{"compound": "I₁₆O₈₀Pr₁₅Y", "space_group": "C2", "method": "hybrid DFT (HSE06)", "remark": "4f levels left out", "calculated band gap with SOC [eV]": 3.15}
{"compound": "Fe₃HgO₃₂P₈Zn₈", "space_group": "P1̄", "method": "r2SCAN+U", "calculated band gap with SOC [eV]": 2.36}
{"compound": "Ag₈Ga₈HgMg₁₅Te₃₂", "space_group": "I4̄", "method": "HSEsol", "calculated band gap with SOC [eV]": 1.78, "density [g/cc]": 5.01, "decomposition energy (negative if stable) [meV per atom]": 12}
{"compound": "Bi15Mg32SbO72", "space_group": "P3", "method": "hybrid DFT (HSE06)", "calculated band gap with SOC [eV]": 2.92}
{"compound": "Ba₇O₂₄SrZn₁₆", "space_group": "Fmmm", "method": "r2SCANh", "calculated band gap with SOC [eV]": 2.94, "density [g/cc]": 6.56, "decomposition energy (negative if stable) [meV per atom]": 27}
{"compound": "Al₄Ga₁₁InP₁₆", "space_group": "I4̄2m", "method": "r2SCANh", "calculated band gap with SOC [eV]": 2.32, "density [g/cc]": 3.75, "decomposition energy (negative if stable) [meV per atom]": 8}
{"compound": "HgO₁₆Zn₁₅", "space_group": "Cm", "method": "B3LYP", "calculated band gap with SOC [eV]": 2.37, "density [g/cc]": 5.93, "decomposition energy (negative if stable) [meV per atom]": 20}
{"compound": "O₄₀Sn₁₅TiZn₈", "space_group": "Cm", "method": "r2SCANh", "calculated band gap with SOC [eV]": 2.81, "density [g/cc]": 6.05, "decomposition energy (negative if stable) [meV per atom]": 86}